Computed values

| Compound | Space group | System | Theory | Remark | Transition level above valence band (0/-1) [eV] | Transition level below conduction band (0/-1) [eV] |
|---|---|---|---|---|---|---|
| Cu2GaAlO4 | No. 164 | N_O center, site 2d at 1/3 2/3 0.09 | DFT-HSE06 | further charges may be stable | 0.65 | 2.24 |